Calculated properties

Formula  Case  Functional  Remark  Stable charge state with the Fermi level at the VBM of orthorhombic HfO2 [e]  Favored charge state at EF = EC of orthorhombic HfO2 [e]
interstitial hydrogen close to the interface of o-HfO2(100) with amorphous SiO2  1.9 Å into the amorphous SiO2 from interface 1, bonded to 1 O at charge +1, bonded to 1 Si at charge -1  DFT-r2SCAN  one site in one model; shallow levels aren't counted; its depth differs with its charge  1  -1